First-principles data

Q: What does r²SCAN+rVV10 give for MoCl5 adsorbed on amorphous SiO2 with 4.1 × 10¹⁴ F atoms/cm² (1.45 nm² supercell) (remark: one patch of a glass that a learned potential made; the slab has a lower form)?
A: The dipole moment change per cell upon adsorption (positive end outward = positive) is 0.23 e Å, the zero-point energy correction to the adsorption energy is 0.03 eV and the entropy of adsorption in the harmonic approximation at 250 °C and 1 bar is -177 J/(mol K).